DFT results

| formula | system | functional | total net spin on beryllium atoms [electrons] | total net spin on gallium atoms [electrons] | total net spin on manganese atoms [electrons] | total net spin on nitrogen atoms [electrons] |
|---|---|---|---|---|---|---|
| Ga1 N1 | (Be_Ga + Mn_Ga) complex, charge q = -1, electron spin 2, symmetry ≈ Cs | HSE06 | 0.01 | 0.09 | 3.85 | 0.05 |